Computed values

DFT (PBEsol) run on ordered In0.5Ga0.5N in Pmc2_1, (100) surface plane, 8.3 Å thick film finished: electron affinity (EA) = 4.8 eV